W3Hf2Ta3C8 in P2/m; PBEsol (remark: without LO-TO splitting); highest phonon wavenumber at q = 0 (without LO–TO splitting) 706 cm^-1
HfTiCo₂Ge₄ in P4mm, No. 99; MACE-MPA-0 (machine-learned potential) (remark: without LO-TO splitting); highest phonon wavenumber at q = 0 (without LO–TO splitting) 281 cm^-1
Ru₅Ni in Cmmm, No. 65; PBEsol (remark: without LO-TO splitting); highest phonon wavenumber at q = 0 (without LO–TO splitting) 251 cm^-1
Na₂Cr₂O₇ (sodium dichromate) in C2/m, No. 12; SevenNet-0 (machine-learned potential) (remark: without LO-TO splitting); highest phonon wavenumber at q = 0 (without LO–TO splitting) 958 cm^-1